Calculated properties

- orthorhombic IrCo2Cr [Cmcm]: r2SCAN meta-GGA interband ε2 (3 eV) 22, interband ε2 (5 eV) 7.6